Calculated properties

Formula & Case & Theory & Remark & Result \\
\hline
a-InGaZnO$_{4}$ at a low density of 4.75 g/cm³ & O atom (bonded to 3 In and 1 Zn; 3.98 Å from the defect) at an O vacancy holding two H (charge 0; as two H on metals; the missing O was bonded to 2 In and 1 Ga; nearest metals Ga at 1.7 Å, In at 2.0 Å, In at 2.4 Å, Ga at 3.3 Å and Zn at 3.8 Å) & r²SCAN & such values missed their lab check; a learned potential made the glass & ¹⁷O NMR quadrupolar coupling parameter C_Q 0.81 MHz; quadrupolar asymmetry parameter η$_{Q}$ 0.67 \\
the aqueous oxidation of the Si-H bond of Si(OSiH3)(SiH3)(OH)-H (a cluster model of silicon with oxygen) by H2O2 & 3 further explicit waters, etchant at 1 mol/L, multistep oxidation & LC-ωPBE-D3(BJ)/SMD//B3LYP-D4 & this method missed its lab check & activation free energy at 25 °C (largest rise from the reactants or any earlier minimum) 136.7 kJ mol⁻¹; log10 k (Eyring, per bond, k in s⁻¹, 25 °C, 1 M etchant) -11.2 \\
alpha-silicon nitride & Si-site Sn (Sn$_{\mathrm{Si}}$), Wyckoff position 6c, coordinated by 4 N at an average distance of 1.74 Å & DD-RSH-CAM & this charge state isn't settled & nearest-neighbor Sn-N distance (charge state +1) 1.93 angstrom; Sn displacement from the ideal lattice site, charge state +1 0.16 angstrom; nearest-neighbor Sn-N distance (charge state 0) 1.94 angstrom; Sn displacement from the ideal lattice site, charge state 0 0.09 angstrom; nearest-neighbor Sn-N distance (charge state -2) 2.14 angstrom; Sn displacement from the ideal lattice site, charge state -2 1.79 angstrom \\
an O vacancy in amorphous In-Ga-Zn oxide (In:Ga:Zn = 1:3:6) & 154-atom sample no. 8 & DD-PBE0 + transition-state theory with r2SCAN prefactors & a learned potential made the glass; not checked against measurements & defect diffusivity at 100 °C in charge state +2, as log10(D in cm²/s) -16.6; defect diffusivity at 200 °C in charge state +2, as log10(D in cm²/s) -13.4; defect diffusivity at 300 °C in charge state +2, as log10(D in cm²/s) -11.3; defect diffusivity at 400 °C in charge state +2, as log10(D in cm²/s) -9.8 \\